Computed values

r²SCAN run on low-density amorphous InGaZnO4 (5.24 g/cm³), Ga atom (neighbours O at 1.82, 1.83, 1.87 and 1.97 Å; nearest metal Ga at 2.98 Å; 4.3 Å from the defect) at an O vacancy (charge +1; the missing O was bonded to 1 In and 3 Zn; nearest metals In at 1.9 Å, Zn at 2.3 Å, Zn at 2.3 Å, Zn at 2.5 Å and Ga at 3.8 Å) (remark: a learned potential made the glass; this form is never the stable one in HSE06) finished: s contribution to the local spin moment in the PAW sphere = 0.003 electrons, p-projected spin density integrated over the atomic PAW sphere = 0.001 electrons, net spin of d character in the atom's projector augmented-wave sphere = 0.001 electrons